Calculated properties

Task: estimate the rev-vdW-DF2 result for the band of the bend of NH bonded to three Al (the 3rd highest in wavenumber of 3 such; 2 modes per cell) at the reacting site after the step O-H* + MoO2Cl2 → O-MoO2Cl* + HCl on AlN(101̄0) with 1 ML OH atop surface Al and 1 ML H atop surface N (one per site) (0.9 nm² cell) (remark: the product may have lower forms).
Answer: harmonic wavenumber (intensity-weighted mean) 872 cm-1

Task: estimate the PBEsol at r2SCAN's lattice result for P on N's site next to interstitial F in wurtzite GaN (space group P63mc) (charge -1, Cs symmetry, local vibrational mode: the 3rd highest of 9, mostly of atoms other than the defect's F, in a phonon gap) (remark: its lab check passed, but had no case like this; the structure may be metastable in r2SCAN).
Answer: harmonic wavenumber 501 cm-1